Calculated properties

- O dangling bond (backed by three Hf) near the interface of amorphous HfO₂ on monolayer MoS₂, distance from interface 1 into the amorphous HfO₂: 2.0 Å: r2SCAN+rVV10 (remark: one site in one model; the glass itself may hold the carrier; the carrier is trapped on other atoms nearby; the same calculation in HSE06 missed its lab check) Et − EV (0/-1, ML MoS₂) 0.04 eV